Simulation summary

Task: estimate the r2SCAN result for B at the hcp Ru Σ7 (21-30)[0001] symmetric tilt GB (most stable interstitial site, one solute atom per 0.61 nm²) (remark: this method missed its lab check).
Answer: segregation energy from an interstitial site in bulk Ru (negative if bound) -1.95 eV